First-principles data

Formula	Space group	Theory	Result
lithium copper oxide (LiCu3O2)	Ibam, orthorhombic	r2SCAN meta-GGA	electron density-of-states effective mass 0.28 m_0; CB effective density of states at 300 K 3.7e+18 per cm³; gap to the next-higher conduction band 0.36 eV; effective hole mass 1.1 m_0; m_dh* 1.5 m_0; valence-band effective DOS at 300 K 4.5e+19 per cm³
rubidium silver vanadium chloride (RbAg2VCl8)	P-1, triclinic	r²SCAN+rVV10	electron density-of-states effective mass 9.3 m_0; CB effective density of states at 300 K 7.1e+20 per cm³; energy offset of the next same-spin conduction band 0.19 eV; effective hole mass 2.3 m_0; m_dh* 5.9 m_0; valence-band effective DOS at 300 K 3.6e+20 per cm³
cesium telluride (Cs2Te2)	Pbam, orthorhombic	r²SCAN+rVV10	electron density-of-states effective mass 2.3 m_0; CB effective density of states at 300 K 8.8e+19 per cm³; gap to the next-higher conduction band 0.05 eV; effective hole mass 0.80 m_0; m_dh* 0.99 m_0; valence-band effective DOS at 300 K 2.5e+19 per cm³
Hf3SiO8	I-42m, tetragonal	r2SCAN meta-GGA	electron density-of-states effective mass 3.2 m_0; CB effective density of states at 300 K 1.4e+20 per cm³; gap to the next-higher conduction band 0.00 eV; effective hole mass 2.9 m_0; m_dh* 4.7 m_0; valence-band effective DOS at 300 K 2.5e+20 per cm³
ordered Rb0.25K0.75H	I4/mmm, tetragonal	r2SCAN meta-GGA	electron density-of-states effective mass 0.87 m_0; CB effective density of states at 300 K 2e+19 per cm³; gap to the next-higher conduction band 0.20 eV; effective hole mass 1.8 m_0; m_dh* 2.7 m_0; valence-band effective DOS at 300 K 1.1e+20 per cm³
ordered Cs0.5K1.5NaAs	P3m1, trigonal	r²SCAN+rVV10	electron density-of-states effective mass 0.16 m_0; CB effective density of states at 300 K 1.7e+18 per cm³; gap to the next-higher conduction band 1.97 eV; effective hole mass 3.6 m_0; m_dh* 5.8 m_0; valence-band effective DOS at 300 K 3.5e+20 per cm³
ordered LiVSe1.5S0.5	P3m1, trigonal	r2SCAN meta-GGA	electron density-of-states effective mass 2.7 m_0; CB effective density of states at 300 K 1.1e+20 per cm³; energy offset of the next same-spin conduction band 0.22 eV; effective hole mass 2.5 m_0; m_dh* 4.0 m_0; valence-band effective DOS at 300 K 2e+20 per cm³
KGdTe2	R-3m	r²SCAN+rVV10	electron density-of-states effective mass 1.1 m_0; CB effective density of states at 300 K 2.8e+19 per cm³; energy offset of the next same-spin conduction band 0.02 eV; effective hole mass 0.60 m_0; m_dh* 1.1 m_0; valence-band effective DOS at 300 K 2.8e+19 per cm³
Pb3Po2Br2	C2/m	r²SCAN+rVV10	electron density-of-states effective mass 0.40 m_0; CB effective density of states at 300 K 6.4e+18 per cm³; gap to the next-higher conduction band 0.57 eV; effective hole mass 0.21 m_0; m_dh* 0.40 m_0; valence-band effective DOS at 300 K 6.3e+18 per cm³
C14H8ClCuN4	P2/c, monoclinic	r²SCAN+rVV10	electron density-of-states effective mass 5.1 m_0; CB effective density of states at 300 K 2.9e+20 per cm³; gap to the next-higher conduction band 0.00 eV; effective hole mass 9.5 m_0; m_dh* 8.4 m_0; valence-band effective DOS at 300 K 6.1e+20 per cm³
Tl3Sc(AsO4)2	P-3m1, trigonal	r2SCAN meta-GGA	electron density-of-states effective mass 0.99 m_0; CB effective density of states at 300 K 2.5e+19 per cm³; gap to the next-higher conduction band 1.03 eV; effective hole mass 2.1 m_0; m_dh* 11 m_0; valence-band effective DOS at 300 K 8.6e+20 per cm³
C13H12Cl2FeN3O3	P-1, triclinic	r²SCAN+rVV10	electron density-of-states effective mass 14 m_0; CB effective density of states at 300 K 1.3e+21 per cm³; energy offset of the next same-spin conduction band 0.16 eV; m_dh* 21 m_0; valence-band effective DOS at 300 K 2.4e+21 per cm³; VB1–VB2 splitting in the spin channel of the VBM 0.33 eV
ordered Cs0.5Li0.5HgBr3	R-3, rhombohedral	r²SCAN+rVV10	electron density-of-states effective mass 0.54 m_0; CB effective density of states at 300 K 9.8e+18 per cm³; gap to the next-higher conduction band 0.69 eV; effective hole mass 3.0 m_0; m_dh* 10 m_0; valence-band effective DOS at 300 K 8.1e+20 per cm³
TcSeS	F-43m, cubic	r2SCAN meta-GGA	electron density-of-states effective mass 0.87 m_0; CB effective density of states at 300 K 2e+19 per cm³; gap to the next-higher conduction band 0.39 eV; effective hole mass 0.53 m_0; m_dh* 1.1 m_0; valence-band effective DOS at 300 K 2.8e+19 per cm³
4M-yttrium fluoroselenide	-	r2SCAN meta-GGA	electron density-of-states effective mass 2.5 m_0; CB effective density of states at 300 K 9.8e+19 per cm³; gap to the next-higher conduction band 0.00 eV; effective hole mass 0.67 m_0; m_dh* 0.83 m_0; valence-band effective DOS at 300 K 1.9e+19 per cm³
AuSiP	R3m, rhombohedral	r2SCAN meta-GGA	electron density-of-states effective mass 0.59 m_0; CB effective density of states at 300 K 1.1e+19 per cm³; gap to the next-higher conduction band 1.45 eV; effective hole mass 0.26 m_0; m_dh* 3.1 m_0; valence-band effective DOS at 300 K 1.4e+20 per cm³